First-principles data

Formula & Symmetry & Functional & Remark & Mean electron mass [m_e] \\
\hline
RbLiCdO2 & C2/m & DFT-r2SCAN & - & 0.37 \\
tetragonal Ti$_{2}$Pt$_{2}$GeSi & No. 115 & mTASK & doubtful & 0.59 \\
tetragonal In$_{4}$GaAl$_{3}$Sb$_{8}$ & No. 119 & DFT-r2SCAN & - & 0.05 \\
monoclinic InGa$_{5}$Se$_{6}$ & No. 8 & HSE06+D3(BJ) & - & 0.20 \\
monoclinic Cu$_{2}$Al$_{2}$STe$_{3}$ & No. 5 & DFT (LDA) & - & 0.14 \\
orthorhombic CsNa$_{2}$H$_{3}$ & No. 71 & DFT-r2SCAN & doubtful & 0.52 \\
tetragonal Fr$_{2}$CaCl$_{4}$ & No. 139 & DFT-r2SCAN & - & 0.39 \\
Sr3STe2 & I4/mmm & WC & doubtful & 0.36 \\
tetragonal MgZn$_{4}$STe$_{4}$ & No. 82 & DFT-r2SCAN & - & 0.14 \\
Mg2SiGePSb3 & P1 & DFT-HSE06 & doubtful & 0.38 \\
rhombohedral AlB$_{4}$N$_{5}$ & No. 160 & DFT-r2SCAN & - & 0.49 \\
orthorhombic Al$_{2}$Ga$_{2}$SbAs$_{3}$ & No. 25 & DFT-PBEsol & - & 0.13 \\
cubic Mg$_{4}$SnSiO$_{8}$ & No. 216 & SCAN & - & 0.36 \\
orthorhombic HgZn$_{2}$Te$_{3}$ & No. 20 & DFT-r2SCAN & - & 0.07 \\
orthorhombic CsRb$_{4}$Cl$_{5}$ & No. 71 & r2SCAN+D3(BJ)-ATM & - & 0.43 \\
rhombohedral RaSrSTe & No. 160 & rSCAN & - & 0.42 \\